Computed values

Within binary-encounter-Bethe (BEB) theory on G0W0 levels//ωB97X-D3(BJ), gaseous TiCl4(thf) (name: tetrachloro(tetrahydrofuran)titanium) (remark: not checked against measurements) is found to have a total ionisation cross section σ_ion for 12 eV electrons of 0.488 Å², a total ionisation cross section σ_ion for 15 eV electrons of 4.03 Å², a total ionisation cross section σ_ion for 20 eV electrons of 10.8 Å², a total ionisation cross section σ_ion for 30 eV electrons of 20.4 Å², a total ionisation cross section σ_ion for 50 eV electrons of 28.0 Å² and a total ionisation cross section σ_ion for 70 eV electrons of 29.6 Å².